At the r²SCAN level, Ni₃Se₂S (Cm) shows a net magnetic moment of 0.00 μB per atom.

At the PBE level, NbBeSi (P4/nmm) shows a volume of 13.2 Å³ per atom.